Within HSE06, B₂In₂PAs₃ in Cm is found to have an E_f of 0.14 eV/atom.
Within PET-OMAD-S (machine-learned potential), SrZrAg₂Zn₂ in P3̄m1 is found to have an average volume per atom of 21.3 Å³/atom.